DFT results

DFT-r2SCAN run on VW2Si6 (I4/mmm), Ta substituting for V, 1 in 4 finished: energy of substitution = 0.2 eV
DFT-HSE06 run on α-Cu₃V₂O₈ (P1̄, No. 2), phosphorus on the oxygen site (P(O)) (site 2 of 4), substitution level 1/16 (remark: doubtful) finished: energy of substitution = 3.8 eV